DFT results

r²SCAN+rVV10//rev-vdW-DF2 run on reaction Co(tmeda)Cl2* → CoCl2* + tmeda* on Si-terminated CoSi2(111) precovered with 2.7 N(CH3)2 per nm², 1.49 nm² cell, tmeda: tetramethylethylenediamine (remark: the same calculation in rev-vdW-DF2 missed its lab check on clean surfaces' barriers; DFT didn't follow the whole path; further bonds break past the saddle) finished: transition-state energy referenced to the vapour-phase reactant = -0.21 eV